First-principles data

YZnGa5 (space group P4/mmm), neutral Ga vacancy (11-fold site), 28-atom cell, from the pure elements; HSE06 hybrid DFT (remark: doubtful: it includes the strain energy of another functional's geometry); energy of formation: 0.34 eV
K5HBr4 (space group I4/mmm); PET-OMat-S+D3(BJ) (machine-learned potential); lowest ω_opt(Γ) (< 0 if imaginary): -32.24 cm⁻¹
InSb (space group P42/mnm, #136), (100) surface, 11.9 Å film; GAM; conduction band minimum below the vacuum level: 4.06 eV [measured: InSb (zincblende, F-43m): electron affinity 4.59 eV (298 K)]
ScHf3N2 (space group P-3m1, #164), neutral H_i, 36-atom cell; r²SCAN+D3(BJ); average DOS within approximately ±0.4 eV of the Fermi level: 0.619 states/eV per atom
HfZr2Co3 (space group P-3m1, #164); HSE06 hybrid DFT; average DOS within approximately ±0.4 eV of the Fermi level: 0.372 states/eV per atom; spin polarisation of the electronic states near the Fermi level: 50.49 %
CaZn2AlSi, (100) film, about 12 Å thick ({100} on the underlying tetragonal axes), with Ba for the outermost Ca; DFT (PBEsol) (remark: doubtful); average DOS within approximately ±0.2 eV of the Fermi level: 0.359 states/eV per atom
SrScSb (space group P4/nmm, #129), (100) surface, 4.5 Å film; HSE06 hybrid DFT; theoretical E_g^dir: 0.334 eV
Al6P2As3Sb (space group Pmm2, #25); PET-OMAD-S (machine-learned potential); formation energy from the elements: -0.41 eV per atom
PuIr2Si2 (space group P4/nmm, #129), (100) surface, 8.2 Å film; DFT (PBEsol) (remark: not the ground state); mean nearest-neighbor separation: 2.506 Å; film thickness (nucleus to nucleus): 6.304 Å; min. internuclear distance: 2.359 Å
TiAl (space group Pmma), Zr substituting for Ti (next to 6 Al and 6 Ti), 1 in 16; vdW-DF3-opt2 (remark: doubtful: it includes the strain energy of another functional's geometry); substitution energy E_sub: 0.21 eV
Ba2ZnBi2 (space group Cmc21, #36), (100) surface, 4.9 Å film; DFT (PBEsol); mean nearest-neighbor separation: 2.956 Å; film thickness (nucleus to nucleus): 7.266 Å; min. internuclear distance: 2.705 Å
Sr5Ag2Zn (space group Fmmm, #69), K_Sr (9-fold site), 1 in 20; DFT (PBEsol); substitution energy E_sub: 0.69 eV
Ba2MgF6 (space group P-3m1), (10-10) surface, 19.9 Å film; optB88-vdW (remark: doubtful: it includes the strain energy of another functional's geometry); surface energy: 0.89 J/m2
ordered W0.5Mo0.5Al (space group P4mm, #99), (110) surface, 9.1 Å film; HSE06 hybrid DFT (remark: doubtful: it includes the strain energy of another functional's geometry); surface energy: 2.11 J/m2
Mn2FeSn3 (space group Cmmm, #65), Cd_Sn (site 1 of 2), 1 in 18; r²SCAN+rVV10 (remark: doubtful: it includes the strain energy of another functional's geometry); substitution energy E_sub: 0.69 eV
β-Cr2N, (10-10) surface, 12.3 Å film; HSE12s (remark: doubtful: it includes the strain energy of another functional's geometry); surface energy: 2.50 J/m2
MgAc2O4 (space group I4/mmm, #139), neutral V_O (next to 2 Mg), 35-atom cell, from the pure elements; r2SCAN meta-GGA; energy of formation: 6.59 eV
PoS (space group P1, #1), neutral O_i, 24-atom cell, S-rich; DFT-LDA (remark: doubtful: it includes the strain energy of another functional's geometry); energy of formation: -0.97 eV
TiAg2Ga (space group P4/mmm); r2SCAN meta-GGA; average DOS within approximately ±0.4 eV of the Fermi level: 0.513 states/eV per atom; spin polarisation of the electronic states near the Fermi level: 7.92 %; largest single-site spin moment (m_max): 1.038 μB
chalcopyrite-type CuPN2, Fe_P, 1 in 8; DFT (PBEsol) (remark: doubtful: the moment doesn't fit the electron count, so bands are partly filled on this k-mesh); theoretical largest gap near E_F: 0.967 eV; theoretical occupied-unoccupied gap: 0.000 eV
ordered Zr0.75Ti0.25O2 (space group Pm, #6); HSE06 hybrid DFT; theoretical band gap: 4.42 eV
MgIrGe (space group P-62m, #189); r2SCAN meta-GGA; lattice parameter along the a axis: 6.588 Å; lattice constant c: 3.805 Å; volumetric mass density: 10.07 g/cc; mean nearest-neighbor separation: 2.570 Å; min. internuclear distance: 2.496 Å
MoNbAs3 (space group C2/m, #12), P_As (next to 3 Mo and 1 Nb), 1 in 18; r2SCAN meta-GGA; average DOS within approximately ±0.4 eV of the Fermi level: 0.438 states/eV per atom
La2Zn2CdGa2 (space group C2/m, #12); DFT-LDA; cell volume per atom: 21.1 Å³ per atom